Computed values

formula  system  method  kinetic energy of the TiF4 along the normal (at 15.37 fs) [eV]  kinetic energy of the TiF4 along the normal (at 32.11 fs) [eV]  kinetic energy of the TiF4 along the normal (at 51.76 fs) [eV]  kinetic energy of the TiF4 along the normal (at 74.22 fs) [eV]  kinetic energy of the TiF4 along the normal (at 96.67 fs) [eV]  kinetic energy of the TiF4 along the normal (at 120.72 fs) [eV]
initially bare TiN(100), then modified (N replaced by 3 F: 2.8 per nm²)  recoil ejection of TiF4 from the surface, kick along the outward normal to the group TiF4 as a whole with ligands that it shared with its neighbours, which has 1 Ti-N and 4 F-Ti bonds to the surface and whose Ti lies 0.20 Å below the highest atom, 0.71 nm² cell at 0 K, one trajectory after a recoil of 9.062 eV  r2SCAN molecular dynamics  6.63  4.84  3.81  3.11  2.76  2.59